Calculated properties

CsAu2F7 [C2/c] by DFT-HSE06 => volume 20.5 Å3/atom
(112̄0) InAu₂SbBi₂ surface [R3m], 9.4 Å thin film by DFT (LDA) (remark: doubtful) => N(E) within ~0.2 eV of EF 0.502 states/eV per atom
Sc₄RhCo₂Zn [R3̄m], Rh-site Ir, site fraction 1/4 by DFT-r2SCAN => substitution energy E_sub -0.34 eV
Sc2AgGa [Fm-3m], neutral Sc vacancy, 32-atom cell, from the pure elements by PET-OMat-S (machine-learned potential) => defect formation enthalpy ΔHf 1.94 eV
Ca₅Ge₃ [I4/mcm], Ge-site Si (8-fold site), site fraction 1/12 by DFT-r2SCAN => N(E) within ~0.4 eV of EF 0.474 states/eV per atom
SrBi₂O₄ [R3̄m] by rev-vdW-DF2 => electron effective mass m* 3.36 m0
W2Rh3Zn [P4/mmm], (110) surface, 3.9 Å film by DFT-HSE06 (remark: doubtful: it includes the strain energy of another functional's geometry) => surface energy 2.79 J/m²
(112̄0) CsGaBiH surface [P3m1], 13.6 Å thin film by MGGAC => E_vac − E_CBM 2.25 eV
FePtPdNi₅ [Pmmm], neutral vacant Ni site (next to 2 Fe, 8 Ni and 2 Pt), 32 atoms per supercell by r2SCAN+rVV10 => N(E) within ~0.4 eV of EF 0.889 states/eV per atom, spin polarisation near the Fermi level -64.14 %, total spin magnetic moment of the cell 29.86 μB, highest spin magnetic moment among all atomic sites 3.262 μB
Cu₂HgSnTe₄ [I4̄2m], Cu-site vanadium, site fraction 1/8 by DFT-PBEsol (remark: doubtful) => substitution energy E_sub 1.04 eV
Ta₂S₃, film, in (110) orientation,, approximately 11 Å thick, with V on the outermost Ta sites by DFT-HSE06 => calculated electronic band gap 0.19 eV
Pd₈AgZn₂, film, in (010) orientation,, around 10 Å in thickness, indices relative to the ordered structure's axes, outermost Pd exchanged for Pt by DFT-HSE06 => calculated electronic band gap 0.00 eV